DFT results

Compound, Symmetry, Case, Method, Remark, Result
molybdenum diphosphide (MoP2), "Cmc2_1, no. 36", "Mo-site Rh, 1/12 substitution", DFT-r2SCAN, "doubtful: the average over energy may be far from the value at the Fermi level itself, and can even change the other way", mean density of states in a window of roughly ±0.4 eV centred on E_F 0.178 states/eV per atom
Re1 Se8 Sn3, "Cm, no. 8", -, rev-vdW-DF2, -, cell volume per atom 25.1 Å3/atom
L12 Fe3Pt, "Pm-3m, no. 221", "Pt-site Bi, 1/8 substitution", HISS, "doubtful: the cells may be in different spin or electronic states, so their differences needn't come from the stated change", mean density of states in a window of roughly ±0.4 eV centred on E_F 0.217 states/eV per atom; near-E_F spin polarization -8.79 %; total magnetic moment per cell 77.16 Bohr magnetons; largest on-site spin moment 3.322 Bohr magnetons
As4 Hf1 Ni2 Pd2 Ti1 Zr1, "Pm, no. 6", -, DFT-PBEsol, -, theoretical energy gap 0.00 eV
Sr2CdPAs, Cmc21, "(110) surface, 12.6 Å film", DFT-PBEsol, -, IP 2.85 eV
Al2 Hf3 Nb1, "P-3m1, no. 164", -, DFT-PBEsol, -, mean density of states in a window of roughly ±0.4 eV centred on E_F 0.785 states/eV per atom
Be1 Se2 Zn1, "P-4m2, no. 115", "neutral native Be interstitial, 32-atom cell, μ_i = μ_i(pure element)", SevenNet-l3i5 (machine-learned potential), -, formation energy 1.27 eV
Ag1 In1 Mn1 Te3, "P1, no. 1", "neutral antisite Ag on the Mn sublattice, 36-atom cell, μ_i = μ_i(pure element)", DFT-r2SCAN, -, formation energy 1.28 eV
P1 Se2 Sr4, "Cmcm, no. 63", -, DFT-PBEsol, -, mean density of states in a window of roughly ±0.4 eV centred on E_F 0.481 states/eV per atom
Cd3 S1 Te2 (010) surface, "Imm2, no. 44", d_slab = 13.3 Å, DFT-r2SCAN, -, surface energy γ 0.26 J/m^2
La3 Ni8 Sn1, "Cm, no. 8", "neutral vacancy on the Ni sublattice (site 4 of 4), 36-atom cell, μ_i = μ_i(pure element)", DFT-PBEsol, -, formation energy 1.31 eV
gamma′-TiCo3, -, "Co-site Sb, 1/24 substitution", SOGGA11, doubtful: it includes the strain energy of another functional's geometry, energy of substitution 0.05 eV
As1 Nb4 Ni1 (101) surface, "P4/mcc, no. 124", d_slab = 5.8 Å, DFT-HSE06, -, theoretical energy gap 0.00 eV
Ge2 Ni4 Si1 Sn1 Ti3, "Imm2, no. 44", -, SevenNet-l3i5 (machine-learned potential), -, Debye temperature from elastic constants 289.8 K
Cu5 Sc1, "F-43m, no. 216", "Sc-site Ta, 1/4 substitution", DFT-r2SCAN, -, "unit-cell parameter a 6.786 Å; ⟨d_NN⟩ (dopant site, 16-fold coordination) 2.804 Å; per-atom volume change ΔV/V_0 -1.210 %"
La2 P2 Pd5, "P4/mmm, no. 123", "P-site Se, 1/8 substitution", r2SCAN+SOC, -, mean density of states in a window of roughly ±0.4 eV centred on E_F 0.306 states/eV per atom